gas-phase reaction Ru(C2H5)Cp(CO)2 + SiH3NHSiH3 → Ru(N(SiH3)2)Cp(CO)2 + C2H6, second reactant: a molecular model of an imide bridge; surface modeled: silicon nitride / ωB97X-D3(BJ) / r(Ru–C) of the reacting bond in the first reactant: 2.13 Å / MBO of the reacting Ru–C bond in reactant 1: 0.91 / atomic charge of Ru in the first reactant from Hirshfeld population analysis: 0.33 e / reacting H-N bond distance in reactant 2: 1.01 Å / H–N Mayer bond order in the second reactant (reacting bond): 0.91